Calculated properties

Bi6SnSe10 (R-3m), (0001) surface, ending in Se over Bi, Se, Bi, Se, Se, Bi, Se and Sn
functional: r2SCAN+rVV10
surface energy: 0.15 J/m2

tetragonal Sr4BiPO (100) (No. 107), top layer Sr4BiPO, then Sr4BiPO
functional: r2SCAN+rVV10
surface energy: 0.84 J/m2

orthorhombic NaHgPO4 (010) (No. 63), top layer a half layer of O, then Hg
functional: r2SCAN meta-GGA
surface energy: 0.35 J/m2

PuPd2Si2 (I4/mmm), (103) surface, ending in Pd over Si
functional: r2SCAN meta-GGA
surface energy: 1.36 J/m2

tetragonal VAuAl (101) (No. 129), top layer Al, then V
functional: r2SCAN meta-GGA
surface energy: 1.69 J/m2

orthorhombic MgVO3 (010) (No. 63), top layer O, then MgV
functional: r2SCAN+U
surface energy: 0.88 J/m2

tetragonal Mg4RhCu (110) (No. 97), top layer a half layer of Mg, then Mg
functional: r2SCAN meta-GGA
surface energy: 1.19 J/m2

LuCuO2 (R-3m), (01-12) surface, ending in O over LuCu
functional: r2SCAN meta-GGA
surface energy: 0.87 J/m2